HSE06 + spin-orbit coupling run on hexagonal Li₂O₂ (dilithium peroxide) (P6̄m2, hexagonal), electron transport finished: highest power factor normalised by the relaxation time at 300 K = 13 ×10¹⁰ W/(m K² s), highest power factor normalised by the relaxation time at 600 K = 44 ×10¹⁰ W/(m K² s), highest power factor normalised by the relaxation time at 900 K = 90 ×10¹⁰ W/(m K² s)